Crystal, Space group, System, Theory, Remark, Result, measured
Sc2Ba3S6, "I4/mmm, #139", T = 300 K, r²SCAN+rVV10, -, cutoff frequency for 50% of the phonon heat transport 81 1/cm; cutoff frequency for 90% of the phonon heat transport 281 1/cm, -
AlScSr2S5, "Cmc21, #36", -, r2SCAN meta-GGA, signs depend on the cell's orientation, frequency-doubling coefficient d32 3.67 pm/V; frequency-doubling coefficient d31 -3.41 pm/V; frequency-doubling coefficient d33 1.70 pm/V, -
alumotantite (aluminum tantalate), -, T = 600 K, r2SCAN meta-GGA, -, κ_lat 5.4 W m⁻¹ K⁻¹; isotopically pure lattice thermal conductivity 5.4 W m⁻¹ K⁻¹; κL at 100 nm grain size 4.3 W m⁻¹ K⁻¹; phonon thermal diffusivity 1.4 mm²/s; CV per unit volume 3.73 MJ/(m³ K); heat-capacity-weighted anharmonic linewidth (% of frequency) 3.0, -
TiMnSr2O6, "P4/mmm, #123", T = 600 K, r²SCAN+U, -, "intragranular κ_lat along the a axis (grain size 100 nm) 3.5 W m⁻¹ K⁻¹; single-grain lattice thermal conductivity κl (b axis, 100 nm grain) 3.5 W m⁻¹ K⁻¹; lattice contribution to the thermal conductivity along c within one grain of size 100 nm 4.3 W m⁻¹ K⁻¹", -
NiSrOS, "P4/nmm, #129", -, r2SCAN meta-GGA, -, mean Sr on-site force constant 96 N/m; mean Ni on-site force constant 138 N/m; mean O on-site force constant 101 N/m; mean S on-site force constant 123 N/m, -
BaSr3Bi2O, I4mm, -, r²SCAN+rVV10, -, mean phonon frequency ⟨ω⟩ for Ba atoms 78 1/cm; mean phonon frequency ⟨ω⟩ for Sr atoms 113 1/cm; mean phonon frequency ⟨ω⟩ for Bi atoms 69 1/cm; mean phonon frequency ⟨ω⟩ for O atoms 278 1/cm, -
AgCuCdSiS4, I-4, -, r2SCAN meta-GGA, -, ordinary index of refraction no (E ⊥ c) 2.544; index of refraction for c-polarized light 2.536, -
AuAg5F4, "Cm, #8", -, r2SCAN meta-GGA, signs depend on the cell's orientation, piezoelectric stress constant (e31) -0.08 C/m²; piezoelectric stress constant (e32) -0.01 C/m²; piezoelectric stress constant (e33) 0.03 C/m²; piezoelectric stress constant (e35) -0.08 C/m², -
KAuO2, Pmmm, -, r2SCAN meta-GGA, -, maximum polar LO phonon wavenumber 676 1/cm, -
LiMnC2O6, "P-1, #2", T = 300 K, r²SCAN+U, -, a-axis phonon thermal conductivity κph 7.7 W m⁻¹ K⁻¹; κL along b 5.5 W m⁻¹ K⁻¹; c-axis phonon thermal conductivity kph 4.1 W m⁻¹ K⁻¹, -
CuSbF7, "Imma, #74", -, r2SCAN meta-GGA, -, formation enthalpy -2.26 eV/atom, -
Ta3LaO9, "P21/m, #11", conduction electrons, HSE06+SOC, -, highest power factor normalised by the relaxation time at room temperature with a Seebeck coefficient of magnitude no less than 100 microvolts per K 8.7 ×10¹⁰ W/(m K² s), -
Hf4Ca4O11, "Pm, #6", -, r2SCAN meta-GGA, -, cell volume per atom 13.4 Å3/atom, -
copper disulfide (CuS2), "Pnnm, #58", -, r2SCAN meta-GGA, -, mean phonon frequency ⟨ω⟩ for Cu atoms 117 1/cm; mean phonon frequency ⟨ω⟩ for S atoms 252 1/cm, -
ungemachite (K3Na8Fe(NO3)2(SO4)6·6H2O), -, -, HSE06 hybrid DFT, -, ion-clamped dielectric constant 2.20; refractive index (RI) 1.48; birefringence magnitude 0.049; optical reflectivity at photon energies below Eg 0.038; electronic contribution to the polarizability 56.4 Å³ per formula unit, "refractive index 1.502 (ungemachite, at 589 nm, in the basal plane)"
V2U3Li2O15, "I41/amd, #141", -, r2SCAN meta-GGA, has imaginary modes, minimum phonon frequency (negative if imaginary) -101 1/cm; maximum phonon wavenumber 974 1/cm; highest zone-centre LO frequency 960 1/cm, -